compound & symmetry & functional & E$_{form}$ [eV/atom] \\
\hline
monoclinic Ba$_4$ZnSn & C2/c, #15 & r2SCAN & -0.38 \\
TbFe₂Si₂ & I4/mmm & r2SCAN & -0.58 \\